Calculated properties

The (10-10) surface of TiSi(P2O7)2 in P-3 was studied in HSE06, as a correction to r2SCAN+rVV10 (remark: about 2.6 eV less on a face of like energy), where its ionisation energy by HSE06 equals 12.29 eV and its electron affinity by HSE06 equals 7.22 eV.
The (001) surface of AgIn2SbTe2 in I-4m2 was studied in HSE06, as a correction to r2SCAN+rVV10, where its ionisation energy by HSE06 equals 5.04 eV and its electron affinity by HSE06 at the most stable face equals 4.41 eV.
The (110) surface of zinc-blende cadmium(II) selenide was studied in HSE06, as a correction to r2SCAN+rVV10, where its ionisation energy by HSE06 equals 6.23 eV and its electron affinity by HSE06 at the most stable face equals 4.65 eV. Experiment gives CdSe (wurtzite, P63mc) an ionisation energy of 6.62 eV ((110) face, photothreshold) and an electron affinity of 4.95 eV (300 K).
The (001) surface of BiInF8 in P-1 was studied in HSE06, as a correction to r2SCAN+rVV10, where its ionisation energy by HSE06 equals 12.11 eV and its electron affinity by HSE06 at the most stable face equals 7.66 eV.
Within HSE06, as a correction to r2SCAN+rVV10, the (010) surface of Nb5V7O30 in P2 (against: Si) is found to have an ionisation energy by HSE06 of 9.67 eV and an electron affinity by HSE06 of 6.73 eV.
Within HSE06, as a correction to r2SCAN+rVV10, the (001) surface of Sr2(CO3)(OH)2 in Cmcm is found to have an ionisation energy by HSE06 of 4.96 eV and an electron affinity by HSE06 at the most stable face of -0.18 eV.
The (001) surface of YO(NO3) in C2/m was studied in HSE06, as a correction to r2SCAN+rVV10 (remark: the crystal distorts in a learned potential), where its ionisation energy by HSE06 equals 9.60 eV and its electron affinity by HSE06 at the most stable face equals 4.37 eV.
The (110) surface of BeGeTeO6 in P4_2nm was studied in HSE06, as a correction to r2SCAN+rVV10 (remark: about 0.7 eV more on a face of like energy), where its ionisation energy by HSE06 equals 8.95 eV and its electron affinity by HSE06 at the most stable face equals 5.35 eV.
Within HSE06, as a correction to r2SCAN, the (001) surface of CsNaTe in P4/nmm is found to have an ionisation energy by HSE06 of 3.28 eV and an electron affinity by HSE06 of 0.34 eV.
Within HSE06, as a correction to r2SCAN+U+rVV10, the (0001) surface of Ni6Ta2Mo2O17 in R32 is found to have an ionisation energy by HSE06 of 9.42 eV and an electron affinity by HSE06 at the most stable face of 5.18 eV.
Within HSE06, as a correction to r2SCAN+rVV10, the (110) surface of InBrCl2 in C2/c is found to have an ionisation energy by HSE06 of 8.65 eV and an electron affinity by HSE06 at the most stable face of 4.41 eV.
The (010) surface of CsLi4AlAs2S in Cmce was studied in HSE06, as a correction to r2SCAN+rVV10, where its ionisation energy by HSE06 equals 1.21 eV and its electron affinity by HSE06 equals -0.87 eV.
Within HSE06, as a correction to r2SCAN, the (001) surface of Rb6Mg2O5 in P42/mnm is found to have an ionisation energy by HSE06 of 2.44 eV and an electron affinity by HSE06 of -0.39 eV.
Within HSE06, as a correction to r2SCAN+rVV10, the (001) surface of NiV2MoO9 in C2/m is found to have an ionisation energy by HSE06 of 9.62 eV.
The (110) surface of NiGe2O6 in P4_2/mnm was studied in HSE06, as a correction to r2SCAN+rVV10, where its ionisation energy by HSE06 equals 9.14 eV and its electron affinity by HSE06 at the most stable face equals 7.48 eV.
The (100) surface of VBO4 in I-4 was studied in HSE06, as a correction to r2SCAN+rVV10, where its ionisation energy by HSE06 equals 9.97 eV and its electron affinity by HSE06 at the most stable face equals 5.43 eV.
The (100) surface of CuNbF8 in P21/c was studied in HSE06, with the vacuum from r2SCAN+rVV10, where its ionisation energy by HSE06 equals 11.84 eV and its electron affinity by HSE06 at the most stable face equals 7.99 eV.
The (01-12) surface of Cs2PrTe2Br in P-3m1 (against: GaAs) was studied in HSE06, as a correction to r2SCAN+rVV10 (remark: 4f levels left out), where its ionisation energy by HSE06 equals 4.60 eV and its electron affinity by HSE06 equals 2.41 eV.
Within HSE06, as a correction to r2SCAN+rVV10, the (001) surface of NbO(AsO4) in P4/n is found to have an ionisation energy by HSE06 of 10.44 eV.
The (010) surface of Rb2LiAlAs2 in Ibam was studied in HSE06, as a correction to r2SCAN+rVV10, where its ionisation energy by HSE06 equals 1.84 eV and its electron affinity by HSE06 at the most stable face equals -0.67 eV.
The (010) surface of Mg3CdTe4 in Pmn21 (against: water) was studied in HSE06, as a correction to r2SCAN+rVV10 (remark: about 0.4 eV less on a face of like energy), where its ionisation energy by HSE06 equals 6.28 eV and its electron affinity by HSE06 equals 3.23 eV.
Within HSE06, as a correction to r2SCAN+rVV10, the (010) surface of NaLi7Zn4Ge4Se8S8 in P1 (against: water) (remark: from the mean of two faces 0.6 eV apart) is found to have an ionisation energy by HSE06 of 6.06 eV and an electron affinity by HSE06 of 3.08 eV.
Within HSE06, as a correction to r2SCAN+rVV10, the (0001) surface of PbGe3O8 in P-3m1 (remark: about 0.4 eV more on a face of like energy) is found to have an ionisation energy by HSE06 of 7.67 eV and an electron affinity by HSE06 at the most stable face of 5.01 eV.
Within HSE06, as a correction to r2SCAN+rVV10, the (100) surface of Cs2LiAlAsP in P-1 is found to have an ionisation energy by HSE06 of 3.40 eV and an electron affinity by HSE06 at the most stable face of 1.14 eV.
Within HSE06, as a correction to r2SCAN+rVV10, the (001) surface of Zn9O8(OH)F in P2_1 is found to have an ionisation energy by HSE06 of 8.59 eV and an electron affinity by HSE06 at the most stable face of 5.97 eV.
Within HSE06, as a correction to r2SCAN+rVV10, the (010) surface of Cd(HF)F2·H2O in Cmc21 is found to have an ionisation energy by HSE06 of 9.84 eV and an electron affinity by HSE06 at the most stable face of 4.06 eV.
Within HSE06, as a correction to r2SCAN+rVV10, the (110) surface of Cd4GeSi3SbAs7 in P1 (against: TiO2) is found to have an ionisation energy by HSE06 of 5.17 eV and an electron affinity by HSE06 of 4.12 eV.
The (0001) surface of LiTiIO6 in R-3 was studied in HSE06, with the vacuum from r2SCAN+rVV10, where its ionisation energy by HSE06 equals 9.99 eV and its electron affinity by HSE06 at the most stable face equals 6.01 eV.
The (0001) surface of WMo2Se2S12 in P312 (against: water) was studied in HSE06, as a correction to r2SCAN+rVV10, where its ionisation energy by HSE06 equals 6.13 eV and its electron affinity by HSE06 equals 3.83 eV.
The (101) surface of calcium ferrite-type CaAl2O4 in Pnma (against: GaN) was studied in HSE06, as a correction to r2SCAN (remark: about 3.9 eV less on a face of like energy), where its ionisation energy by HSE06 equals 8.55 eV and its electron affinity by HSE06 equals 1.79 eV.
The (001) surface of Nb(S2)(P2S6) in Cmce was studied in HSE06, as a correction to r2SCAN+rVV10, where its ionisation energy by HSE06 equals 5.98 eV and its electron affinity by HSE06 equals 3.73 eV.
Within HSE06, as a correction to r2SCAN+rVV10, the (100) surface of RbW3O7F5 in C2/m is found to have an ionisation energy by HSE06 of 9.81 eV and an electron affinity by HSE06 of 6.39 eV.